Calculated properties

| Formula | Theory | E − E_start [eV] |
|---|---|---|
| Si: silicon with 2 P added and 3 Si removed, in charge state +1, structure 023dbc | r²SCAN | -1.23 |
| HfO2: polar orthorhombic HfO2 with 1 N, 1 Zr and 3 H added, and 1 Hf and 1 O removed, in charge state +2, structure 4a4cb0 | r²SCAN | -0.16 |
| GaN: the GaN(10−10) surface with 2 N and 4 H added, structure 03b19a | PBEsol | -1.01 |
| SiC: 4H-SiC with 3 C, 1 P and 1 H added, and 1 Si removed, in charge state +1, structure 0aa3bc | r²SCAN | -0.85 |